With HSE06, we obtain for LiTiIrSi (F-43m) a ΔE$_{f}$ of -1.01 eV/atom.
With PBEsol+SOC, we obtain for Mg5Co6Al (Immm) an average DOS within approximately ±0.4 eV of the Fermi level of 0.973 states/eV per atom and a largest absolute orbital contribution to an atom's magnetic moment of 0.075 Bohr magnetons.
Calculations on Nb$_{3}$VTe$_{8}$ (No. 187) with r2SCAN+D3(BJ) yield a lattice parameter along the a axis of 3.698 Å, a cell parameter along the c axis of 27.09 Å, a theoretical density of 6.989 g/cm³ and a nearest-neighbor distance averaged over all atoms of 2.780 Å.
Calculations on a 2D sheet of BiSbTe$_{3}$ (uniaxial strain of +1% parallel to the shortest primitive vector) with GGA-PBEsol yield an ionisation energy of 5.15 eV.
With r2SCAN+rVV10, we obtain for Ta$_{2}$Co$_{7}$ (No. 12) a net magnetization of 1.03 μB/atom.
With r²SCAN, we obtain for RbIrPO$_{6}$ (No. 149) a net magnetization of 0.30 μB/atom.
With HSE06, we obtain for ZnIn2SnP4 (Pmm2) a theoretical density of 4.588 g/cm³ and a nearest-neighbor distance averaged over all atoms of 2.468 Å.
With LDA, we obtain for VSnO$_{4}$ (No. 109) (spin-parallel state) (remark: doubtful: the cell isn't fully relaxed) a cell volume per atom of 10.8 Å3/atom.
With PET-OMAD-S+D3(BJ) (machine-learned potential), we obtain for In$_{4}$GeP$_{2}$Te (No. 121) an arithmetic mean of the Voigt and Reuss shear moduli of 21.92 GPa, a VRH-averaged elastic modulus E of 58.03 GPa, a stiffness matrix element C11 of 72.65 GPa, a stiffness matrix element C12 of 47.58 GPa, a stiffness matrix element C13 of 44.40 GPa and a stiffness matrix element C33 of 75.19 GPa.
Calculations on C$_{14}$H$_{10}$ (No. 4) (at 3 gigapascals) with r2SCANh yield a theoretical minimum direct energy gap of 3.261 eV.
Calculations on Ba4Mg3Li (P4/mmm) with r²SCAN yield a theoretical density of 3.067 g/cm³, a nearest-neighbor distance averaged over all atoms of 3.799 Å, a lattice parameter along the a axis of 4.409 Å, a cell parameter along the c axis of 17.52 Å and an average distance from the Li site to its 8 nearest neighbors of 3.861 Å.
Calculations on VGe$_{2}$ (No. 62) with GGA-PBEsol yield a bulk elastic modulus of 142 GPa.
With r²SCAN, we obtain for In$_{2}$BSbAs$_{2}$ (No. 44) (-1% axial strain in the [100] direction) a cell volume per atom of 24.8 Å3/atom.
With rev-vdW-DF2, we obtain for Sn$_{2}$NbSe$_{2}$Te$_{4}$ (No. 156) an average DOS within approximately ±0.2 eV of the Fermi level of 0.550 states/eV per atom.
With HSE06, we obtain for Li$_{7}$Sn (No. 2) a cell volume per atom of 18.8 Å3/atom.
Calculations on Hf$_{5}$SnN$_{8}$ (No. 216) with DD-PBE0 yield a theoretical minimum direct energy gap of 1.880 eV.
With r²SCAN, we obtain for WFeB$_{2}$ (No. 62) (+2% axial strain in the [001] direction) an average DOS within approximately ±0.4 eV of the Fermi level of 0.457 states/eV per atom, an E$_{strain}$ of 3.466 meV per atom and a tension-positive uniaxial stress of 5.769 GPa.
With GGA-PBEsol, we obtain for BaCa$_{2}$Cd (No. 63) a wavenumber of the lowest-lying optical phonon at the Brillouin zone centre (negative if imaginary) of 47.90 cm^-1.
With GGA-PBEsol, we obtain for Lu$_{3}$SbO$_{3}$ (No. 12) (in the Gd$_{3}$SbO$_{3}$ lattice) a nearest-neighbor distance averaged over all atoms of 2.357 Å and a first-shell ⟨d⟩ at the Lu site of 2.260 Å.
Calculations on double perovskite Sr$_{2}$AlTaO$_{6}$ with GGA-PBEsol yield a lowest photon energy hν with α ≥ 10 μm⁻¹ of 4.379 eV, a power reflection coefficient at 589 nm of 14.86 %, a 589 nm refractive index of 2.254, an absorption index k at 589 nm of 0.000 and a 193 nm refractive index of 1.978.
Calculations on Cu$_{2}$CrSe$_{4}$ (No. 121) (+1% axial strain in the [001] direction) with r2SCAN+rVV10 yield a strain averaged over the two transverse directions of -0.138 %.
With r²SCAN, we obtain for SrP$_{2}$PtO$_{6}$ (No. 166) a ΔE$_{f}$ of -1.87 eV/atom.
With GGA-PBEsol, we obtain for Ta$_{3}$Zn (No. 223) a cell volume per atom of 16.7 Å3/atom.
With HSE06, we obtain for MgBe$_{2}$Zn$_{2}$S$_{5}$ (No. 160) (R3m chemical order, 40% hetero-pairs) a lattice parameter along the a axis of 3.699 Å, a cell parameter along the c axis of 45.94 Å, a theoretical density of 3.052 g/cm³ and a nearest-neighbor distance averaged over all atoms of 2.219 Å.